Computed values

Formula	Symmetry	System	experiment	Method	Remark	Result
alpha-Hf	-	-	-	PBEsol	doubtful	⟨v<sub>F</sub>⟩ 3.507 10⁵ m/s
Mg<sub>4</sub>LaAl<sub>3</sub>	P4/mmm, tetragonal	biaxially strained by -1% in the (100) plane	-	revTPSS	-	density of states within about 0.2 eV of the Fermi energy 0.382 states/eV per atom
C<sub>8</sub>H<sub>10</sub>	Pbca, orthorhombic	biaxially strained by -3% in the (100) plane	-	rVV10	-	lowest zone-centre optic mode frequency (negative when imaginary) 19.28 1/cm
Ti<sub>2</sub>W<sub>3</sub>Ni	C2, monoclinic	under 8 GPa	-	PBEsol	-	average volume per atom 14.6 Å³/atom
BiOI	-	two-dimensional (2D) nanosheet, +2.25% in-plane biaxial strain	-	LDA	-	directionally averaged hole effective mass (harmonic mean) 0.512 m_0; strain energy per atom 9.649 meV atom⁻¹; average in-plane stress (tensile positive) 2.599 N/m
LiSc2OsO6	P21/c	-	-	HSE06	-	computed bandgap energy 1.94 eV
CaBePH	P3m1, trigonal	-	-	HSEsol	-	average volume per atom 13.2 Å³/atom
Nb<sub>2</sub>O<sub>5</sub>	P-1, triclinic	under 16 GPa	Nb2O5 (phase not stated) at ambient pressure: band gap 3.4 eV (approximate)	GW (G0W0 from HSE06)	-	computed bandgap energy 3.72 eV
C<sub>2</sub>N<sub>2</sub>S<sub>3</sub>	Pnma, orthorhombic	-	-	rVV10	-	CBM effective mass 0.78 m_0
Zr<sub>2</sub>W<sub>2</sub>N<sub>3</sub>	C2/m, monoclinic	uniaxial [100] strain of +0.8%	-	r²SCAN	-	unit-cell edge length a 10.89 Å; b 3.082 Å; unit-cell parameter c 5.475 Å; density ρ 11.31 g/cm^3; avg. NN distance r<sub>NN</sub> 2.176 Å; distance from tungsten to the closest atom in its first coordination shell 2.127 Å
cubic CaSiO<sub>3</sub> perovskite	-	under 9 GPa	-	HSE06	-	computed direct gap E<sub>g</sub>,dir 7.501 eV; directionally averaged hole effective mass (harmonic mean) 0.840 m_0
Hf<sub>8</sub>Ru<sub>3</sub>Pd	P4/mmm, tetragonal	-	-	PET-OMat-S (machine-learned potential)	-	ΔE<sub>f</sub> -0.48 eV/atom
KCaNb<sub>2</sub>O<sub>6</sub>	Cmmm, orthorhombic	-	-	r²SCAN	-	maximum distance from Ca to its first-shell neighbors 2.940 Å
BaCdCu<sub>2</sub>P<sub>2</sub>	P-3m1, trigonal	fixed BaMgCu<sub>2</sub>P<sub>2</sub> cell	-	r²SCAN	-	computed bandgap energy 0.00 eV
Ga<sub>2</sub>AsTe	P6<sub>3</sub>/mmc, hexagonal	-	-	HSE12	-	average volume per atom 21.6 Å³/atom
MgGa<sub>2</sub>Te<sub>4</sub>	I422, tetragonal	under 4 GPa	-	r2SCAN+D3(BJ)	-	computed bandgap energy 0.00 eV
Ti<sub>3</sub>WRu<sub>3</sub>Co	P4mm, tetragonal	-	-	MS-B86bl	-	net spin moment 0.25 μ_B/atom
Hf<sub>3</sub>AlP	Cmcm, orthorhombic	-	-	LDA	doubtful: it includes the strain energy of another functional's geometry	ΔE<sub>f</sub> -0.65 eV/atom
Ti<sub>3</sub>Pb	Pm-3m, cubic	-	-	v2-sregTM	-	reflectance R at λ = 589 nm 59.54 %; n at 589 nm 2.820; extinction coefficient κ (λ = 589 nm) 3.645; n at 193 nm 1.275; extinction coefficient κ (λ = 193 nm) 2.800
TaHf<sub>7</sub>	I4/mmm, tetragonal	-	-	HSE06	without LO-TO splitting	ω<sub>max</sub>(Γ) 140 1/cm
NaAlSiTe<sub>4</sub>	I-4, tetragonal	-	-	r²SCAN	-	directionally averaged hole effective mass (harmonic mean) 0.669 m_0
RbTiPO<sub>5</sub>	Pna2<sub>1</sub>, orthorhombic	-	-	TASK	doubtful	directionally averaged hole effective mass (harmonic mean) 2.078 m_0
CrAl<sub>3</sub>	I4/mmm, tetragonal	uniaxial [001] strain of +2%	-	r²SCAN	not the ground state	net spin moment 0.65 μ_B/atom
Na<sub>2</sub>HgGeS<sub>4</sub>	I-42m, tetragonal	-	-	optPBE-vdW	-	directionally averaged hole effective mass (harmonic mean) 1.608 m_0